First-principles data

Q: What does transition-state theory on rev-vdW-DF2//r²SCAN+rVV10 give for HfCl4 adsorbed on a full inhibitor layer of HCOOH (bound by HCOOH + OH* → CHO2* + H2O; 4.1 per nm²) on amorphous SiO₂ with 4.1 OH/nm² (surface cell area 1.45 nm², p = 10 Pa) (remark: not checked against measurements; one patch of a glass that a learned potential made; the slab has a lower form; with estimated vibrations)?
A: The log10 of the equilibrium fractional coverage by the intact molecule, ignoring reactions (250 °C) is -4.1.